We ran RPBE ΔSCF on r2SCAN+rVV10 geometries on a C atom (bonded to H and 2 C, and to Ir of the surface; C-C 1.45 to 1.50 Å, C-surface Ir 2.18 Å) of intact adsorbed Ir(acac)3 on clean Ir(111) surface (coverage 0.63 × 10¹⁴ cm⁻²) (remark: its lab check passed, but had no case like this) and found that its core-level C 1s binding energy (from the Fermi level, calibrated to one measured line) is 283.82 eV. We ran rev-vdW-DF2 on an ordered monolayer of the amine C8H19N (R-NH2 → RNH2*, R = octyl) on bare tetragonal W₂N(001), of the β-Mo₂N type (grafting density 5.46 molecules/nm², 1 per simulation cell) (remark: not checked against measurements) and found that its work function of the uncoated surface is 4.23 eV. When the complex formed by an indium atom occupying a hafnium lattice site and interstitial lithium (In_Hf–Liᵢ) in m-HfO₂ (charge -1, spin 1/2, about C1 symmetry, nucleus: Hf with 7 O at 2.04 to 2.24 Å, 3.6 Å from the atom with the most spin) is calculated with DD-PBE0 on HSE06 geometries (remark: this charge is never the stable one), the net spin on the atom (in its Voronoi cell) is 0.009 electrons. We ran r2SCAN-D4/SMD//B3LYP-D4 on the aqueous cleavage of the Si-N bond of Si(NHSiH3)3-NH2 (a cluster model of silicon nitride) by water (helped by H2PO4⁻) (3 further explicit waters, etchant at 1 mol/L, associative path) (remark: this method missed its lab check; another of the molecules may react from a side branch more easily; ωB97M-V's Si-N barriers are far below those from measured etch rates) and found that its Gibbs energy barrier at 25 °C (largest rise from the reactants or any minimum reached first) is 33.2 kJ/mol and its log10 of the Eyring rate per bond in s⁻¹ (25 °C, 1 mol/L of etchant) is 7.0. When a platinum atom occupying a gallium lattice site (Pt_Ga) in ordered Ga₀.₈₇₅Al₀.₁₂₅As [F4̄3m] (ordered-alloy cell, site 4a, As coordination number 4, mean interatomic distance to these As atoms 2.46 Å) is calculated with DD-RSH-CAM, the distance from the Pt atom to its nearest neighbour, As (charge -2) is 2.41 Å and the displacement of the Pt atom from the lattice site (charge -2) is 0.11 Å. When a molybdenum atom occupying a boron lattice site (Mo_B) in cubic BAs (charge state -1) is calculated with r2SCAN + T-matrix (remark: not checked against measurements), the lowest resonant phonon-scattering frequency (sharp or broad, from the scattering phase shifts) is 3.2 THz. When the complex formed by a silicon antisite on the nitrogen site and a silicon antisite on the nitrogen site (Si_N–Si_N) in β-Si₃N₄ (ground-state configuration in each charge state) is calculated with r²SCAN (remark: the pair may not be bound; not checked against measurements), the relaxation volume (charge +2, Fermi level at the valence band top) is 32.6 Å³, the relaxation volume (charge +2, Fermi level at the conduction band bottom) is 37.2 Å³, the slope of the formation energy with tensile biaxial strain in the (001) plane (charge +2, Fermi level at the valence band top) is -1341 meV/% and the slope of the formation energy with tensile strain under uniaxial stress along [100] (charge +2, Fermi level at the valence band top) is -387 meV/%. We ran RPBE on rescaled r2SCAN geometries on vacancy-trapped argon in Al [Fm3̄m] (Ar in 12-fold Al coordination) (remark: not checked against measurements; the small cell strains the interstitial, raising its energy) and found that its binding energy of interstitial Ar to the vacancy (positive if they attract, without zero-point energy) is 3.03 eV and its binding energy of interstitial Ar to the vacancy (positive if they attract, with zero-point energy from r2SCAN) is 3.03 eV. We ran r2SCAN+rVV10 on a single Ta adatom on the Au(111) surface and found that its energy in the hcp hollow less that in the fcc hollow is -0.024 eV. We ran CCSD(T)//ωB97X-D3(BJ) on the gas-phase dissociative ionization e⁻ + AlCl2(OPh) → AlCl(OPh)⁺ + Cl + 2 e⁻ (remark: not checked against measurements) and found that its thermochemical threshold energy at 0 K is 12.44 eV. We ran HSE06 on interstitial sodium (Naᵢ) in ordered Mg₀.₁₂₅Zn₀.₈₇₅Se [F4̄3m] (chemically ordered alloy, elemental reservoirs (Δμi = 0 for all species)) (remark: a lower state may be missing; not checked against measurements) and found that its formation energy with Fermi level in mid gap is -0.19 eV, its most stable charge with Fermi level in mid gap is 1 e and its formation energy with Fermi level at valence band top (charge +1) is -1.44 eV. We ran r2SCAN ΔSCF on HSE06 geometries on a Si atom (bonded to 1 H at 1.51 Å, 1 O at 1.67 Å and 2 Si at 2.35 to 2.37 Å; bonded to the added H; 0.5 Å into the Si from the interface) at an O vacancy with added 2 H (charge 0; 0.2 Å into the Si from the interface) in a stack of Al₂O₃/Si(001) (remark: atoms' shifts narrowly missed their lab check; one small model of the interface; includes a wider rearrangement of the stack; the frozen core made Si's shifts 12% too large in test molecules) and found that its core-level Si 2p binding-energy shift (relative to the same atom without the defect) is -1.18 eV. We ran PBEsol on rescaled r2SCAN geometries on a freestanding 1.17-nm-thick (001)-oriented thin film of TaAs [I4₁md] (8 atomic planes, different top and bottom terminations (top: Ta), ordered array of 8.4 H adatoms per nm² on the upper surface, at 300 K, current flow in the better-conducting in-plane ⟨100⟩ direction) (remark: not checked against measurements) and found that its ballistic conductance per width (Fermi level shifted by -0.2 eV) is 8.01 G₀/nm, its ballistic conductance per width (Fermi level shifted by -0.1 eV) is 8.37 G₀/nm, its ballistic conductance per width (Fermi level shifted by +0.1 eV) is 5.42 G₀/nm and its ballistic conductance per width (Fermi level shifted by +0.2 eV) is 4.50 G₀/nm. We ran DD-r2SCAN on an iridium atom occupying a gallium lattice site (Ir_Ga) in zinc-blende GaP [F4̄3m] (total magnetic moment 0 μB for q = 0 and 1 μB for q = -1, metastable configuration at q = -1) (remark: the spin is unsure; a lower electronic state was found) and found that its mass-weighted displacement ΔQ between the charge states (0/-1) is 3.22 amu^½ Å and its largest displacement of an atom between the charge states (0/-1) is 0.14 Å. When the first intermediate in the aqueous oxidation of the Si-Si bond of Si(OH)-Si at a corner of a ten-atom cage cut from silicon and capped with H, as on a (111) face (a cluster model of silicon) by H2O2 with NH3 (3 further explicit waters, etchant at 1 mol/L, its parts already together, multistep oxidation; at this point: adduct) is calculated with ωB97M-V/SMD//B3LYP-D4, the Si-Si Wiberg bond order (bond to the leaving group) is 0.88, the intrinsic atomic orbital charge on the central Si is 0.80 e and the intrinsic atomic orbital charge on the leaving Si is 0.14 e. When Ru migration by the interstitial mechanism in θ-Al2O3 [C2/m] (path: the lowest for long-range travel along one line, charge +1) is calculated with PBEsol (remark: not checked against measurements), the migration barrier is 0.42 eV and the migration volume (positive if pressure raises the barrier) is 1.8 Å³. When an V atom inserted into amorphous Ta₃₆Si₁₄N₅₀ (largest interstitial voids as initial sites, relaxed, arithmetic mean over sites) is calculated with PBEsol on r2SCAN geometries (remark: the same calculation in r2SCAN missed its lab check; a learned potential made the glass; the glass settled further at some sites; other atoms move most in some hops; an estimate, as the glass settled further at some sites; single hops understate the barrier to diffusion), the solution energy at the easiest hop's saddle (against bulk V) is 0.67 eV. We ran CCSD(T)//ωB97X-D3(BJ) on the gas-phase dissociative electron attachment e⁻ + SiI(NMe2)2 → SiI(NMe2) + NMe2⁻ (remark: not checked against measurements) and found that its thermochemical threshold energy at 0 K is 1.52 eV. We ran RPBE + harmonic transition-state theory on rescaled r2SCAN geometries and vibrations on diffusion of interstitial carbon in WSi₂ [I4/mmm] (fast-diffusion direction, which lies in the (001) plane, CH₄/H₂ atmosphere at 1 bar per gas, dilute-limit model excluding compound formation) (remark: not checked against measurements) and found that its log10 of the permeability in atoms/(m s) (100 °C) is -56.6, its log10 of the permeability in atoms/(m s) (400 °C) is -19.1 and its log10 of the permeability in atoms/(m s) (800 °C) is -1.4. We ran HSE06 on the complex formed by a boron atom occupying an aluminum lattice site and an yttrium atom occupying an aluminum lattice site (B_Al–Y_Al) in w-AlN (charge -1, spin 1/2, about Cs symmetry, nucleus: Al with 4 N at 1.89 to 1.92 Å, 3.13 Å from the atom with the most spin, mean of 2 alike) (remark: the isotropic part lacks core polarization) and found that its principal ²⁷Al hyperfine value (smallest in size) is 34.0 MHz, its principal ²⁷Al hyperfine value (middle in size) is 34.5 MHz and its principal ²⁷Al hyperfine value (largest in size) is 40.1 MHz. When N diffusion along the (10-13)[1-210] symmetric tilt grain boundary in hcp Ru is calculated with r²SCAN (remark: this method missed its lab check), the energy of the substitutional N above the most stable state of N there is 1.45 eV and the energy of the interstitial N above the most stable state of N there is 0.00 eV. We ran ωB97M-V//ωB97X-D3(BJ) on WH₃Br₂ + SiH₄ → WH₄Br + SiH₃Br (gas-phase ligand exchange) and found that its Eckart tunneling factor at the highest transition state (100 °C) is 1, its Eckart tunneling factor at the highest transition state (200 °C) is 1, its Eckart tunneling factor at the highest transition state (300 °C) is 1 and its Eckart tunneling factor at the highest transition state (400 °C) is 1. When the oxidative attack of HO₂⁻ on the Si–Si bond of the Si(OH)₃–Si(SiH₃)₃ cluster model of Si in water (3 additional explicit water molecules, 1 M etchant, stepwise oxidation) is calculated with ωB97M-V/SMD//B3LYP-D4 (remark: this method missed its lab check), the Gibbs energy barrier at 25 °C (largest rise from the reactants or any minimum reached first) is 40.6 kJ/mol, the log10 of the Eyring rate per bond in s⁻¹ (25 °C, 1 mol/L of etchant) is 5.7 and the log10 of the second-order Eyring rate constant per bond in L mol⁻¹ s⁻¹ (25 °C, dilute limit) is 9.7. We ran rev-vdW-DF2 on SiI₂/Si-terminated Mo₃Si(110) with an Cl precoverage of 4.4 nm⁻² (supercell area of 1.35 nm²) and found that its shortest bond from adsorbate I to surface Mo is 2.90 Å, its shortest bond from adsorbate Si to surface Si is 2.39 Å, its shortest bond from adsorbate Si to surface Mo is 2.47 Å and its longest I-Si bond length within the adsorbate is 2.63 Å.